Calculations on the carbon–antimony complex (C_i–Sb_Si) in diamond cubic silicon (charge +2, spin 1/2, about Cs symmetry, nucleus: Si with 4 Si at 2.33 to 2.36 Å, 3.36 Å from the atom with the most spin, mean of 2 alike) with HSE (remark: the isotropic part lacks core polarization) yield a Fermi-contact hyperfine coupling a for silicon-29 of -20.3 MHz and an anisotropic ²⁹Si hyperfine constant b (A∥ = a + 2b) of -5.20 MHz.